Calculated properties

## rhombohedral MgSc2MnO6 (R-3, #148), (11-20)-oriented surface, t_film = 10.5 Å
DFT-LDA results
remark: doubtful: it includes the strain energy of another functional's geometry
surface energy σ: 1.61 J m-2

## rhombohedral Sr18Al17SnSi36 (R3m, #160)
DFT (PBEsol) results
D(E) averaged from about 0.4 eV below to about 0.4 eV above EF: 0.236 states/eV per atom

## rhombohedral Sr2PtNiO6 (R-3, #148), (11-20)-oriented surface, t_film = 8.3 Å
r2SCAN meta-GGA results
work function Φ: 5.81 eV

## cubic TiRu2Ge (Fm-3m, #225), (110)-oriented surface, t_film = 10.6 Å
TASK results
D(E) averaged from about 0.2 eV below to about 0.2 eV above EF: 0.378 states/eV per atom